* TaCoS5 (space group Cmcm, #63): rVV10 formation energy per atom -0.66 eV/atom
* HgGeSe (space group C2/m): DFT-PBEsol formation energy per atom -0.08 eV/atom
* YAu2Sn2 (space group P4/nmm, #129): DFT-HSE06 formation energy per atom -0.51 eV/atom
* Ti2Ru2CoCuAl2 (space group I-4, #82): DFT-r2SCAN formation energy per atom -0.65 eV/atom
* Zr4VC3N2 (space group R-3m, #166): DFT-r2SCAN formation energy per atom -1.35 eV/atom
* MoWIr4Al2 (space group P4/mmm, #123): DFT-r2SCAN formation energy per atom -0.69 eV/atom
* In2CuVS4 (space group Amm2, #38): DFT-r2SCAN formation energy per atom -0.61 eV/atom
* MgHg2Be2Te5 (space group R3m, #160): DFT-r2SCAN formation energy per atom -0.38 eV/atom
* Li3O2 (space group R-3m, #166): DFT (LDA) (remark: doubtful: it includes the strain energy of another functional's geometry) formation energy per atom -1.34 eV/atom
* Nb5CN4 (space group R-3m): vdW-DF3-opt2 formation energy per atom -1.11 eV/atom
* CS2 (space group P63/mmc): RPA@r2SCAN formation energy per atom 1.74 eV/atom
* ScAlSi2 (space group P-3m1, #164): DFT-PBEsol formation energy per atom -0.39 eV/atom
* CuGaSiSe4 (space group Aem2, #39): DFT-r2SCAN formation energy per atom -0.50 eV/atom
* MgCdSTe (space group R3m, #160): DFT-r2SCAN formation energy per atom -0.95 eV/atom
* La2Ru3CoGa4 (space group P-4m2): PET-OMat-S (machine-learned potential) formation energy per atom -0.40 eV/atom
* Ba3N (space group Cmme, #67): MACE-MPA-0 (machine-learned potential) (remark: doubtful: it relaxed to a cell whose proportions differ from the given one's by over 8%) formation energy per atom -0.23 eV/atom
* La2CdZnP2O2 (space group P-4m2): MACE-MPA-0 (machine-learned potential) formation energy per atom -1.91 eV/atom
* Au6Ga (space group R-3): PET-MAD-S 1.6 (machine-learned potential) formation energy per atom 0.00 eV/atom
* Mo3S3Se2Te (space group P3m1): DFT (LDA) (remark: doubtful: it includes the strain energy of another functional's geometry) formation energy per atom -0.80 eV/atom
* Pb2Pt2SSe3 (space group P4mm, #99): BEEF-vdW formation energy per atom -0.26 eV/atom
* Ruddlesden–Popper Sr3Ti2O7 (space group I4/mmm, #139): r2SCAN-L (remark: doubtful: it includes the strain energy of another functional's geometry) formation energy per atom -3.31 eV/atom
* MgCd3TeSe3 (space group R3m): DFT-PBEsol formation energy per atom -0.65 eV/atom
* Al2Ti2O7 (space group Fd-3m, #227): BLYP (remark: doubtful: it includes the strain energy of another functional's geometry) formation energy per atom -2.73 eV/atom
* ZrFe5B2 (space group Immm, #71), ferromagnetic configuration: DFT-r2SCAN formation energy per atom -0.29 eV/atom
* TaPtS2Te2 (space group P2/m): rev-vdW-DF2 formation energy per atom -0.48 eV/atom
* Ni3PO7 (space group R3m, #160): TM (remark: not the ground state; doubtful: it includes the strain energy of another functional's geometry) formation energy per atom -1.08 eV/atom
* ScCoC (space group P42/mmc), spins ferromagnetic: WC (remark: doubtful: it includes the strain energy of another functional's geometry) formation energy per atom -0.42 eV/atom
* FeCo7 (space group Pmmm, #47): PET-OMat-S (machine-learned potential) formation energy per atom 0.02 eV/atom
* SbOBr2I (space group C2/m, #12): r2SCAN+D3(BJ) (remark: doubtful: it includes the strain energy of another functional's geometry) formation energy per atom -0.74 eV/atom
* Ga2AsSb (space group Amm2, #38): SevenNet-0 (machine-learned potential) formation energy per atom -0.23 eV/atom
* CuSi (space group P6_3/mmc, #194): RPA@r2SCAN formation energy per atom 0.53 eV/atom
* Sn2Cd2SeTe3 (space group Cmmm, #65): DFT-r2SCAN formation energy per atom -0.37 eV/atom